First-principles data

Q: What does PET-OMat-S (machine-learned potential) give for the (110) surface of Na3Bi (Fm-3m) (10.7 Å film)?
A: The surface energy is 0.29 J/m2.

Task: estimate the PET-MAD-S 1.6 (machine-learned potential) result for the (110) Al₂RhLi surface (Fm-3m) (10.6 Å thick film).
Answer: surface energy 1.39 J/m2

Q: What does r2SCAN meta-GGA give for the (100) NbSiAs surface (P4/nmm) (5.2 Å thick film) (remark: doubtful: it includes the strain energy of another functional's geometry)?
A: The surface energy is 2.07 J/m2.

Q: What does DFT (PBE) give for the (001) surface of rutile GeO2 (P42/mnm) (5.8 Å film)?
A: The surface energy is 1.02 J/m2.